Compound & System & Method & Remark & Arrhenius activation energy of desorption of the gaseous product (400 °C) [eV] & Log10 of the rate constant of desorption of the gaseous product in s⁻¹ (400 °C) \\
\hline
a-SiO$_{2}$ slab with 4.1 surface OH per nm² & reaction [C2H3O2]* + WCl5 → Cl* + [C2H3O2]WCl4 at a full inhibitor layer of acetic acid (bound by AcOH + OH* → C2H3O2* + H2O; 3.4 per nm²), lateral cell area 1.45 nm², under 10 Pa of gas & transition-state theory on HSE06-D3(BJ)//r2SCAN+rVV10 & not checked against measurements; one patch of a glass that a learned potential made; the slab has a lower form; with estimated vibrations & 0.85 & 11.7 \\